Computed values

PBE+U gives MnRu2O6 (#166) a cell volume per atom of 10.7 A^3/atom.

DFT-PBE predicts that CaPbSn2O6 (Pmm2) (remark: doubtful) has a hole eff. mass (directional harmonic avg.) of 1.999 mₑ.

PBE+D3(BJ) gives ZrSnS3Se (P3m1) an electron band mass of 0.44 mₑ.

DFT-PBE gives SnBaPCl (#160) a calculated direct gap Eg,dir of 1.159 eV.

r²SCAN+rVV10 predicts that paraelectric antimony sulfide iodide (#62) (remark: doubtful) has a hole eff. mass (directional harmonic avg.) of 0.607 mₑ.

DFT-r2SCAN predicts that CoAgNi (P3m1) (-1.5% uniaxial strain along [0001]) (remark: doubtful) has a calculated band gap of 0.00 eV.

r²SCAN+D4 predicts that AlInP2 (#31) has a cell volume per atom of 22.7 A^3/atom.

MACE-MPA-0 (machine-learned potential) predicts that LiHf2 (#139) (at the lattice parameters of Hf2Ag) has a lowest zone-center optical phonon frequency (negative if imaginary) of 105.6 1/cm.

DFT-PBEsol gives Cu2CdMgO4 (#156) a ρ of 5.666 g/cc, an avg. NN distance rNN of 1.996 Å, a cell parameter a of 3.503 Å, a unit-cell edge length c of 9.039 Å and a mean Cu-site bond distance (CN = 4) of 2.019 Å.

r²SCAN+rVV10 predicts that γ-indium(II) selenide (#160) has a cell volume per atom of 29.4 A^3/atom.

DFT-r2SCAN predicts that TiCrCN (#47) (+1.5% shear deformation between [010] and [001]) has a D(E) averaged from about 0.4 eV below to about 0.4 eV above EF of 0.072 states/eV per atom and a largest atomic spin magnetic moment of 2.531 Bohr magnetons.

PET-OMat-S (machine-learned potential) gives Sn2SbVO6 (#38) a cell volume per atom of 18.0 A^3/atom.

DFT-PBEsol gives cadmium monoantimonide (#123) (at the lattice parameters of InSb) a D(E) averaged from about 0.2 eV below to about 0.2 eV above EF of 0.489 states/eV per atom.

DFT-r2SCAN predicts that MoZrSiGe (#47) (pressurized to 6 GPa) has a cell volume per atom of 16.0 A^3/atom.

DFT-r2SCAN gives strontium aluminum niobate (#123) a ΔHf of -3.24 eV per atom.

DFT-PBEsol gives CoRh (#166) (pressurized to 8 GPa) a D(E) averaged from about 0.2 eV below to about 0.2 eV above EF of 1.531 states/eV per atom, an average Fermi velocity of 3.627 10⁵ m/s, a near-EF spin polarization of -8.74 % and a largest atomic spin magnetic moment of 1.632 Bohr magnetons.